formula  symmetry  system  method  remark  result  experiment
Bi2Sb2Se3Te3  R3m  +1% uniaxial strain along [11-20]  PBE+D3(BJ)  doubtful: the gap is so narrow that the bands may be inverted  conduction-band effective mass 0.12 m_0  -
ErAl₂Ge₂  P3̄m1  -  GGA-PBEsol  -  D_calc 5.984 g cm⁻³; avg. NN distance rNN 2.612 Å; a-axis lattice constant 4.194 Å; length of lattice vector c 6.676 Å; mean distance d_avg of the 6 nearest atoms from the Er site 2.947 Å  density 6.032 g/cm³ (Al2CaSi2 type, X-ray density, powder XRD Rietveld), a = 4.178, c = 6.67 Å (Al2CaSi2 type, X-ray powder Rietveld)